Computed values

r2SCAN+U run on VPO3 (No. 163) finished: D_calc = 3.79 g/cm3, E_compound − E_competing phases = 58 meV atom⁻¹